Computed values

| Crystal | Space group | Case | Theory | Electronic density of states near the Fermi level (within about 0.2 eV) [states/eV per atom] | ⟨v_F⟩ [10⁵ m/s] | C11 [GPa] | C12 [GPa] | C13 [GPa] | C33 [GPa] |
|---|---|---|---|---|---|---|---|---|---|
| Cl2 Po1 | P4/mmm, no. 123 | starting symmetry: Pmmm | HISS | 0.416 | 8.678 | 103.5 | 13.63 | 31.04 | 129.3 |